monoclinic K2H2Se (C2/c, #15); PBEsol+SOC; θD from elastic constants 206.1 K
monoclinic SnPb3S3Se (Cm, #8); DFT-PBEsol; θD from elastic constants 231.3 K